First-principles data

Within r²SCAN, FeCo2Ga (space group Fm-3m) (+0.75% uniaxial strain along [111]) is found to have a DOS near EF (about ±0.2 eV) of 0.410 states/eV per atom, a Fermi-surface average of vF of 4.807 10⁵ m/s, a DOS spin polarization near EF of -10.19 %, a maximum site-projected spin moment of 2.965 Bohr magnetons, a total energy per atom referenced to zero strain of 0.720 meV/atom and a uniaxial stress (+ tensile, − compressive) of 2.558 GPa. I₂Br (space group C2, monoclinic) (uniaxially strained by +3% along [010], zero transverse strain) was studied in r2SCAN+D3(BJ), where its lowest zone-centre optic mode frequency (negative when imaginary) equals 26.50 cm⁻¹. ε-Fe2N-type V₂C was studied in DFT-LDA, where its ΔHf equals -0.53 eV per atom. Experimentally, V2C (phase not stated) has a formation enthalpy of -147.4 kJ/mol. NiPbF6 (space group R-3) was studied in GGA-PBEsol (remark: without LO-TO splitting), where its top zone-centre optical mode equals 452 cm⁻¹. Within DFT-LDA, Zr2SSeTe2 (space group P3m1) (at 1.5 GPa) is found to have a lowest zone-centre optic mode frequency (negative when imaginary) of 35.37 cm⁻¹. Within rSCAN, LaNi₂Si (space group R3̄m, rhombohedral) (remark: doubtful: it includes the strain energy of another functional's geometry) is found to have a ΔHf of -0.65 eV per atom. Au₅Cu (space group P6̄2m, hexagonal) (cell parameters taken from Au₅Ag) was studied in r²SCAN, where its product of resistivity and electron mean free path along the c direction equals 10.06 10⁻¹⁶ Ω m². Mg₃AlN₃ (space group P4/mmm, tetragonal) was studied in GGA-PBEsol, where its ΔHf equals -0.60 eV per atom. Within HSE, Co₄Sb₄TeSe₃ (space group R3, rhombohedral) is found to have a mass per unit volume of 8.157 g cm⁻³, a mean distance to the closest neighbouring atom of 2.485 Å, a unit-cell edge length a of 8.568 Å, a c of 10.44 Å and an average distance d_avg from Co to the 6 nearest atoms of 2.506 Å. Within PET-OMAD-S (machine-learned potential), Pb₂Cd₃STe₄ (space group R3m, rhombohedral) is found to have a volume per atom of 36.5 Å^3/atom. Within PET-OMAD-S (machine-learned potential), InGaAsBi (space group P3m1, trigonal) is found to have a GH of 19.60 GPa, a VRH Young's modulus of 51.49 GPa, a single-crystal elastic constant C11 of 73.35 GPa, a single-crystal elastic constant C12 of 36.49 GPa, a single-crystal elastic constant C13 of 26.02 GPa and a single-crystal elastic constant C33 of 89.97 GPa. Within HSE, In7As2P5 (space group R3m) is found to have a theoretical direct gap Eg,dir of 0.941 eV. stannite-type Cu₂CdSiTe₄ was studied in GGA-PBEsol, where its ΔHf equals -0.13 eV per atom. PbO (space group Pnma) (-1% biaxial strain in the (100) plane) was studied in rVV10 (remark: without LO-TO splitting), where its top zone-centre optical mode equals 470 cm⁻¹. InAl₃P₃Sb (space group P3m1, trigonal) was studied in r²SCAN, where its mass per unit volume equals 3.567 g cm⁻³, its mean distance to the closest neighbouring atom equals 2.436 Å, its unit-cell edge length a equals 4.058 Å, its c equals 13.40 Å and its mean bond length between the Sb site and its 4 nearest neighbours equals 2.597 Å. Within DFT-LDA, Ga₂AlPSb₂ (space group P3m1, trigonal) (under uniaxial strain of +1.5% in the [11̄00] direction) is found to have a DOS near EF (about ±0.2 eV) of 0.049 states/eV per atom.